First-principles data

- amorphous indium gallium oxide with an atomic In:Ga ratio of 3:1, In atom (bonded to 5 O at 2.03 to 2.31 Å), defect-free, melt-quenched sample 4: r2SCAN meta-GGA (remark: such values missed their lab check, which had only other elements; a learned potential made the glass) ¹¹⁵In NMR quadrupolar coupling parameter C_Q 273 MHz, ηQ 0.40
- gaseous MoOF, name: fluorooxomolybdenum: CCSD(T)//ωB97X-D3(BJ) (remark: not checked against measurements) vertical IP 8.61 eV, adiabatic IP 8.54 eV, electron affinity (vertical) 1.29 eV, adiabatic electron affinity EA_ad 1.36 eV, vertical detachment energy of the anion 1.36 eV
- Langmuir–Hinshelwood step cyclo[CCH(O)CH₂CH₂CCHCH₂CH₂](a) + O(a) → cyclo[CCH(O)CH₂CH₂CCHCH₂CH](a) + OH(a) over Rh(211): harmonic transition-state theory on rev-vdW-DF2 (remark: this method missed its lab check on barriers) lg(kf/s⁻¹) at 200 °C, site-normalised, unit coverages -2.7, lg(kf/s⁻¹) at 300 °C, site-normalised, unit coverages 0.1, lg(kf/s⁻¹) at 400 °C, site-normalised, unit coverages 2.1, log10 of the reverse rate coefficient in s⁻¹ per surface site at 300 °C, for unit coverages of the reacting species -5.9
- Hf₀.₅Zr₀.₅O₂ (111) surface (monoclinic, bulk space group P21/c), bare, lowest termination found: r2SCAN+rVV10 (remark: not checked against measurements) surface energy 1.64 J/m²
- (111) face of bare nickel, ordered monolayer of the thiol C4H10S (R-SH → RS* + ½ H2, R = butyl), 5.5 molecules/nm², 2 per cell: optB88-vdW on rev-vdW-DF2 geometries (remark: not checked against measurements) grafting energy per molecule from the vapour onto the ungrafted surface (favourable when negative) -1.99 eV
- amorphous In-Ga-Zn-O (In:Ga:Zn = 3:2:1), O atom (of a hydroxyl; neighbours In at 2.15 Å (which has 6 O), In at 2.19 Å (5 O), Zn at 2.42 Å (5 O); H at 0.985 Å; 0.98 Å from the defect) at interstitial H (charge +1; as a hydroxyl; nearest metals In at 2.4 Å, In at 2.6 Å, Ga at 2.6 Å, Ga at 2.6 Å and Zn at 2.7 Å): r2SCAN ΔSCF (remark: a learned potential made the glass; without the cell's charged background, about 0.2 eV higher per unit of positive charge) oxygen 1s core-level binding energy minus its mean value in the film without defects 1.13 eV
- gas-phase reaction Al(CH3CH(CH2)CH3)2(EtCp) → AlH(CH3CH(CH2)CH3)(EtCp) + CH3C(CH2)CH3: PBE0-D3(BJ) (remark: the same calculation in ωB97M-V missed its lab check) reaction enthalpy ΔrH at T = 298 K 109.1 kJ/mol, entropy change of the reaction at 298 K and 1 bar 186 J/(mol K)
- amorphous InGaZnO₄ (a-InGaZnO₄), defect-free, melt-quenched sample 1: HSE06 ΔSCF on r2SCAN geometries (remark: such values missed their lab check; a learned potential made the glass) change in the mean O 1s − In 3d binding energy difference relative to crystalline In₂O₃ 0.05 eV, shift in the mean binding-energy separation (O 1s minus Ga 2p) with respect to crystalline β-Ga₂O₃ -0.28 eV, change in the mean O 1s − Zn 2p binding energy difference relative to crystalline ZnO -0.28 eV
- gas-phase reaction Ti(NMe2)4 + H2S → Ti(NMe2)3(SH) + HNMe2: ωB97M-V//PBE0-D3(BJ) (remark: not checked against measurements; the barrier from the reactants' complex may be much higher) HTS − ΣH(separated reactants) at 298 K, one step 5.1 kJ/mol, Gibbs free energy of activation at 298 K and 1 bar (one step, relative to separated reactants) 50 kJ/mol, Gibbs free energy of activation at 500 K and 1 bar (one step, relative to separated reactants) 81 kJ/mol, Gibbs free energy of activation at 700 K and 1 bar (one step, relative to separated reactants) 111 kJ/mol
- bare molybdenum(110), reaction CHO2* → H* + CO2 at a full inhibitor layer of HCOOH (bound by HCOOH → CHO2* + ½ H2; 7.2 per nm²), surface cell area 1.54 nm²: RPBE//r2SCAN+rVV10 (remark: r2SCAN+rVV10 missed its lab check on layers' densities and losses) ΔE_rxn (adsorbed products) 0.79 eV, ΔEr (gaseous product desorbed) 0.65 eV, desorption energy of the gaseous by-product -0.14 eV
- the gas-phase dissociative electron attachment e⁻ + Ag(N2) → Ag⁻ + N2: ωB97M-V//ωB97X-D3(BJ) (remark: not checked against measurements) thermochemical onset at 0 K -1.09 eV
- gaseous HO2⁻, singlet, anion of: hydroperoxyl radical: ωB97X-D3(BJ) ZPE 0.364 eV
- reaction Co(CH3CH(CH2)NC(CH3)NCH(CH3)CH3)(iPr-amd)* → Co(iPr-amd)* + CH3CH(CH2)NC(CH3)NCH(CH3)CH3* on Co(0001), iPr-amd: N,N'-diisopropylacetamidinate: harmonic transition-state theory on r2SCAN+rVV10//rev-vdW-DF2 (remark: the same calculation in rev-vdW-DF2 missed its lab check on barriers; its magnetic state may differ from rev-vdW-DF2's; the barrier may be far too high, as the path may not begin at the reactant's lowest pose; no saddle was found on the path) log10(kf/s⁻¹) at 200 °C 0.9, log10(kf/s⁻¹) at 300 °C 3.3, log10(kf/s⁻¹) at 400 °C 5.0, log10 of the reverse rate coefficient in s⁻¹ per surface site at 300 °C, for unit coverages of the reacting species -0.5
- gas-phase ion-pair formation e⁻ + SiCl(NHMe) → SiCl⁻ + NHMe⁺ (rearranged) + e⁻: CCSD(T)//ωB97X-D3(BJ) (remark: not checked against measurements) thermochemical onset at 0 K 9.04 eV
- amorphous In-Ga-Zn-O (In:Ga:Zn = 1:2:1), Ga atom (bonded to 4 O; 3.18 Å from the defect) (the higher in shift of 2 such) at interstitial H (charge +1; as a hydroxyl; nearest metals Zn at 2.5 Å, Zn at 2.5 Å, Zn at 2.5 Å, Ga at 3.2 Å and Ga at 3.2 Å): r2SCAN meta-GGA (remark: not checked against measurements; a learned potential made the glass; without the cell's charged background, about 0.2 eV higher per unit of positive charge; with the core hole its sign may differ) initial-state ΔBE(Ga 1s) vs. the Ga mean in the defect-free film 0.15 eV, Ga 1s BE shift (initial state only, same atom, defective minus pristine) -0.02 eV
- wurtzite AlN alloyed with Mg and Ti at 16.7% and 16.7% of the cation sites, respectively, (0001) film, in-plane biaxial strain +3%, a single quasi-random Al₃₂Mg₈Ti₈N₄₈ configuration: r2SCAN meta-GGA (remark: not checked against measurements) stiffened longitudinal acoustic velocity along c 8.52 km/s
- amorphous indium gallium oxide with an atomic In:Ga ratio of 2:1, Ga atom (bonded to 5 O; 2.50 Å from the defect) at interstitial H (charge -1; as a hydroxyl; nearest metals In at 2.5 Å, Ga at 2.5 Å, In at 2.6 Å, In at 2.6 Å and In at 2.9 Å): HSE06 on r2SCAN geometries (remark: such values missed their lab check; a learned potential made the glass; it may ionize in a larger cell; metals trap two of the electrons, and in HSE06 such forms are almost never as stable as charge +1; includes a lasting rearrangement of the glass) ⁷¹Ga quadrupolar coupling constant C_Q 20.8 MHz
- Al(CH₃)ClI(ads) → Al(CH₃)Cl(ads) + I(ads) on Al-terminated θ-phase CuAl₂(001): harmonic transition-state theory on optB88-vdW//rev-vdW-DF2 (remark: the same calculation in rev-vdW-DF2 missed its lab check on barriers) log10(kf/s⁻¹) at 200 °C 10.8, log10(kf/s⁻¹) at 300 °C 11.1, log10(kf/s⁻¹) at 400 °C 11.4, log10 of the reverse rate coefficient in s⁻¹ per surface site at 300 °C, for unit coverages of the reacting species 11.5, log₁₀ of the surface reaction probability per collision from the gas phase at 300 °C 0.0
- formation of Al(C₂H₅)₂* and CH₃CH(CH₃)O* from Al(CH₃CH(CH₃)O)(C₂H₅)₂* on the Al-terminated γ-TiAl(110) slab: harmonic transition-state theory on optB88-vdW//rev-vdW-DF2 (remark: the same calculation in rev-vdW-DF2 missed its lab check on barriers; a reactant or product has no intact minimum) log10(kf/s⁻¹) at 200 °C 4.6, log10(kf/s⁻¹) at 300 °C 6.0, log10(kf/s⁻¹) at 400 °C 7.1, log₁₀ of the surface reaction probability per collision from the gas phase at 300 °C 0.0
- gas-phase reaction SnH3(OMe) → SnH4 + HCHO: ωB97M(2)//PBE0-D3(BJ) (remark: not checked against measurements) Δ‡H at 298 K (one step) 233.1 kJ/mol
- the gas-phase dissociative ionization e⁻ + GaMe2(CH2tBu) → GaMe(CH2tBu)⁺ + CH3 + 2 e⁻: r2SCAN-D4//ωB97X-D3(BJ) (remark: not checked against measurements) thermochemical onset at 0 K 8.62 eV
- gaseous MoCl2(OEt), name: dichloro(ethoxo)molybdenum: ωB97M-V without VV10//ωB97X-D3(BJ) (remark: not checked against measurements) mean electronic polarisability at zero frequency 14.6 Å^3
- bare tungsten(110), reaction Ru(tmm)(CO)3 → C7H5O3Ru* + H* (by C-H scission; Ru(tmm)(CO)3 = tricarbonyl(trimethylenemethane)ruthenium) at a full inhibitor layer of acetic acid (bound by AcOH → C2H3O2* + ½ H2; 7.4 per nm²), less one molecule per cell,, cell footprint 1.48 nm², gas pressure set to 10 Pa: transition-state theory on r2SCAN+rVV10 (remark: not checked against measurements; a lower path may exist; with estimated vibrations) log10 A (s⁻¹), reaction from the adsorbed state, 250 °C 10.3, log10 of the surface reaction rate constant relative to the adsorbed state, k in s⁻¹, T = 250 °C -15.8
- Si, Sc_Si defect, total spin moment of 0 μB in the +1 charge state and 1 μB in the 0 charge state, with a metastable structure in the +1 charge state: HSE06 + one-dimensional multiphonon theory (remark: a lower electronic state was found; one charge would lose its carrier to a band; one vibration describes it poorly; such values missed their lab check badly, and real capture can be far faster) direct non-radiative multiphonon capture cross-section for holes at 300 K, defect initially in charge state 0 1.6e-16 cm², direct non-radiative multiphonon capture cross-section for holes at 150 K, defect initially in charge state 0 5.8e-18 cm², direct non-radiative multiphonon capture cross-section for holes at 450 K, defect initially in charge state 0 4.2e-16 cm², hole trapping coefficient at 300 K via direct multiphonon emission, trap charge state 0 prior to capture 2.5e-09 cm³/s, local Arrhenius activation energy of the cross-section for capturing a hole at charge 0, near 300 K 0.08 eV